Simulation summary

* rhombohedral BST 50/50 in R3m, -0.75% biaxial strain in the (0001) plane: PBEsol energy difference ΔE with respect to the unstrained lattice 1.670 meV atom⁻¹, direction-averaged in-plane stress σip (positive for tension) -2.688 GPa
* Al2SeS in P-6m2, +2.25% biaxial strain in the (0001) plane, other dimensions held: PBE+D3(BJ) energy difference ΔE with respect to the unstrained lattice 8.775 meV atom⁻¹, direction-averaged in-plane stress σip (positive for tension) 2.667 GPa
* orthorhombic Ga4AlP5 in Imm2, -1.5% biaxial strain in the (010) plane, other dimensions held: GFN1-xTB (tight binding) energy difference ΔE with respect to the unstrained lattice 5.425 meV atom⁻¹, direction-averaged in-plane stress σip (positive for tension) -2.690 GPa
* trigonal InGa7Te3Se5 in P3m1, +2.25% shear strain between [11-20] and [0001]: LDA energy difference ΔE with respect to the unstrained lattice 0.319 meV atom⁻¹, shear stress σs 0.178 GPa